Calculated properties

Crystal & Symmetry & Case & Theory & Remark & Result \\
\hline
hcp Re & P63/mmc & (11-20) surface, 11.0 Å film & EAM (force field) & - & surface formation energy 2.94 J/m^2 \\
Ag1 Cl5 Na4 & C2/m, monoclinic & substitutional Se on the Cl site (site 3 of 3), on 1 of 15 sublattice sites & HSE06@PBE & - & theoretical width of the largest electronic gap close to E$_{F}$ 2.587 eV; theoretical energy of the lowest unoccupied state relative to the highest occupied state 0.831 eV; total spin magnetic moment of the cell 1 Bohr magnetons; maximum atom-resolved spin moment 0.165 Bohr magnetons \\
Au1 P1 S4(100) surface & I$\bar{4}$, tetragonal & 13.1 Å thick & DFT (PBE) & - & E$_{vac}$ − E$_{CBM}$ 5.23 eV \\
LaRhGe3 & I4mm & (100) surface, 8.8 Å film & vdW-DF-C09 & - & DOS within ~0.2 eV of E$_{F}$ 0.489 states/eV per atom \\
Cd1 Co1 F4(010) surface & Cmmm, orthorhombic & 13.9 Å thick & RPBE & - & ionization potential 5.32 eV \\
FeB & I41/amd & (110) surface, 4.1 Å film & r2SCAN meta-GGA & doubtful: it includes the strain energy of another functional's geometry & surface formation energy 2.21 J/m^2 \\
chalcopyrite cadmium germanium diphosphide(110) surface & I$\bar{4}$2d, tetragonal & 8.1 Å thick & WC & - & ionization potential 5.35 eV \\
Cu1 O2 Sn1 & P4mm, tetragonal & - & r²SCAN+D3(BJ) & - & DOS within ~0.2 eV of E$_{F}$ 0.241 states/eV per atom; avg. Fermi velocity v$_{F}$ 5.078 10⁵ m/s \\